r2SCAN meta-GGA run on Sr2LaMn2O7 (I4mm), spins alternating (100) planes finished: crystal density = 5.948 g/cc, mean NN distance = 2.085 Å
r2SCAN meta-GGA run on In5AlP3Sb3 (P3m1) finished: crystal density = 5.004 g/cc, mean NN distance = 2.612 Å, cell parameter a = 4.348 Å, c-axis lattice parameter = 21.47 Å, average nearest-neighbor distance at the 4-coordinate Al site = 2.527 Å
r2SCAN meta-GGA run on KAu3S2 (R-3m) finished: crystal density = 8.878 g/cc, mean NN distance = 2.673 Å, cell parameter a = 3.872 Å, c-axis lattice parameter = 30.00 Å, first-shell ⟨d⟩ at the Au site = 2.734 Å
DFT (PBEsol) run on inverse Heusler Mn2CoGe (F-43m), -1.5% biaxial strain in the (001) plane finished: crystal density = 8.978 g/cc, mean NN distance = 2.439 Å, minimum first-shell distance around Co = 2.439 Å, longest Co–neighbour distance in the first coordination sphere = 2.439 Å, ε⊥ (normal to the (001) plane) = 2.170 %
DFT (PBEsol) run on Au4Ni2Li3 (C2/m) finished: crystal density = 12.21 g/cc, mean NN distance = 2.558 Å, cell parameter a = 11.38 Å, b = 3.913 Å, c-axis lattice parameter = 5.949 Å, lattice angle β of the conventional cell = 108.1 degrees
r2SCAN meta-GGA run on Sr2HfSbO6 (P21/c) finished: crystal density = 6.825 g/cc, mean NN distance = 2.170 Å, cell parameter a = 5.798 Å, b = 5.840 Å, c-axis lattice parameter = 10.05 Å, lattice angle β of the conventional cell = 125.2 degrees
HSE06 hybrid DFT run on B1 SrO, +1% biaxial strain in the (110) plane finished: crystal density = 4.923 g/cc, mean NN distance = 2.588 Å, minimum first-shell distance around O = 2.588 Å, longest O–neighbour distance in the first coordination sphere = 2.609 Å, ε⊥ (normal to the (110) plane) = -0.607 % [expt.: unstrained SrO (Fm-3m): density 5.009 g/cm³ (298 K)]
HSE06 hybrid DFT run on Ba2I3Br (P-3m1) finished: crystal density = 4.994 g/cc, mean NN distance = 3.587 Å, cell parameter a = 5.904 Å, c-axis lattice parameter = 8.099 Å, first-shell ⟨d⟩ at the I site = 3.830 Å
r2SCAN meta-GGA run on Be2Ge2PSbAs2 (Pm), P1 order with 50% unlike pairs finished: crystal density = 4.714 g/cc, mean NN distance = 2.293 Å, cell parameter a = 6.692 Å, b = 7.758 Å, c-axis lattice parameter = 6.692 Å, lattice angle β of the conventional cell = 109.1 degrees
r2SCAN meta-GGA run on Sc3Al (Pm-3m) finished: crystal density = 3.100 g/cc, mean NN distance = 3.130 Å, cell parameter a = 4.426 Å, average nearest-neighbor distance at the 12-coordinate Al site = 3.130 Å
r2SCAN meta-GGA run on HgScAu (Cmcm) finished: crystal density = 12.38 g/cc, mean NN distance = 2.838 Å, cell parameter a = 4.823 Å, b = 8.372 Å, c-axis lattice parameter = 5.882 Å, d_min(Au–any atom) = 2.787 Å
HSE06 hybrid DFT run on Ag2Sc2Te3Se (Pc) finished: crystal density = 4.878 g/cc, mean NN distance = 2.691 Å, cell parameter a = 7.392 Å, b = 7.840 Å, c-axis lattice parameter = 11.62 Å, lattice angle β of the conventional cell = 129.1 degrees
DFT (PBEsol) run on Co7Sn (Fm-3m), +2.4% uniaxial strain along [110] finished: crystal density = 9.558 g/cc, mean NN distance = 2.524 Å, minimum first-shell distance around Co = 2.524 Å, longest Co–neighbour distance in the first coordination sphere = 2.590 Å, average Poisson strain = -0.768 %
DFT (PBEsol) run on HgTe (F-43m) finished: crystal density = 7.901 g/cc, mean NN distance = 2.819 Å, cell parameter a = 6.510 Å, d_min(Hg–any atom) = 2.819 Å [expt.: density 8.12 g/cm³ (zincblende, calculated from unit cell), a = 6.41 Å (zincblende (B3))]
r2SCAN meta-GGA run on VO (R-3m), started as C2/m finished: crystal density = 6.381 g/cc, mean NN distance = 2.097 Å, cell parameter a = 2.646 Å, d_min(V–any atom) = 2.097 Å [expt.: VO (rock-salt, Fm-3m): density 5.758 g/cm³ (287 K)]
DFT (PBEsol) run on PdCoFe4 (P4/mmm) finished: crystal density = 9.090 g/cc, mean NN distance = 2.460 Å, cell parameter a = 2.783 Å, c-axis lattice parameter = 9.172 Å, average nearest-neighbor distance at the 12-coordinate Fe site = 2.581 Å